When C<sub>6</sub>H<sub>10</sub>ClNO in C2/c is calculated with r2SCAN+rVV10, the electron DOS mass m<sub>de</sub> is 3.4 mₑ, the effective density of states at the conduction band edge at room temperature is 1.6e+20 cm⁻³, the energy separation to the next conduction band is 0.02 eV, the effective mass (holes) is 4.6 mₑ, the m<sub>dh</sub>* is 7.9 mₑ and the effective valence band density of states (300 K) is 5.5e+20 cm⁻³.

When AlLi<sub>2</sub>O<sub>4</sub>Tl in I-42m is calculated with DFT (r2SCAN), the electron DOS mass m<sub>de</sub> is 0.35 mₑ, the effective density of states at the conduction band edge at room temperature is 5.3e+18 cm⁻³, the energy separation to the next conduction band is 4.46 eV, the effective mass (holes) is 3.1 mₑ, the m<sub>dh</sub>* is 7.6 mₑ and the effective valence band density of states (300 K) is 5.3e+20 cm⁻³.

When CrNbO<sub>6</sub>Ti in P4<sub>2</sub>nm is calculated with r2SCAN+U, the electron DOS mass m<sub>de</sub> is 1.8 mₑ, the effective density of states at the conduction band edge at room temperature is 6e+19 cm⁻³, the energy offset of the next same-spin conduction band is 0.00 eV, the effective mass (holes) is 6.6 mₑ, the m<sub>dh</sub>* is 10 mₑ and the effective valence band density of states (300 K) is 8e+20 cm⁻³.

When BaBrMnO<sub>2</sub> in Cmcm is calculated with r2SCAN+U, the electron DOS mass m<sub>de</sub> is 6.3 mₑ, the effective density of states at the conduction band edge at room temperature is 4e+20 cm⁻³, the energy offset of the next same-spin conduction band is 0.46 eV, the effective mass (holes) is 5.0 mₑ, the m<sub>dh</sub>* is 7.8 mₑ and the effective valence band density of states (300 K) is 5.5e+20 cm⁻³.

We ran r2SCAN+rVV10 on Cs<sub>3</sub>MoS<sub>3</sub> in C2/m and found that its electron DOS mass m<sub>de</sub> is 4.1 mₑ, its effective density of states at the conduction band edge at room temperature is 2.1e+20 cm⁻³, its energy separation to the next conduction band is 0.00 eV, its effective mass (holes) is 3.7 mₑ, its m<sub>dh</sub>* is 5.1 mₑ and its effective valence band density of states (300 K) is 2.9e+20 cm⁻³.

When C<sub>28</sub>H<sub>24</sub>O<sub>4</sub>S<sub>4</sub> in P-1 is calculated with r2SCAN+rVV10, the electron DOS mass m<sub>de</sub> is 6.7 mₑ, the effective density of states at the conduction band edge at room temperature is 4.4e+20 cm⁻³, the energy separation to the next conduction band is 0.04 eV, the effective mass (holes) is 4.8 mₑ, the m<sub>dh</sub>* is 6.2 mₑ and the effective valence band density of states (300 K) is 3.9e+20 cm⁻³.

We ran r2SCAN+rVV10 on BrIRb in I4/mmm and found that its electron DOS mass m<sub>de</sub> is 1.3 mₑ, its effective density of states at the conduction band edge at room temperature is 3.6e+19 cm⁻³, its energy separation to the next conduction band is 2.21 eV, its effective mass (holes) is 2.1 mₑ, its m<sub>dh</sub>* is 7.0 mₑ and its effective valence band density of states (300 K) is 4.6e+20 cm⁻³.

When O<sub>8</sub>RbRhSe<sub>2</sub> in R-3 is calculated with DFT (r2SCAN), the electron DOS mass m<sub>de</sub> is 12 mₑ, the effective density of states at the conduction band edge at room temperature is 1.1e+21 cm⁻³, the energy separation to the next conduction band is 0.06 eV, the effective mass (holes) is 25 mₑ, the m<sub>dh</sub>* is 30 mₑ and the effective valence band density of states (300 K) is 4.1e+21 cm⁻³.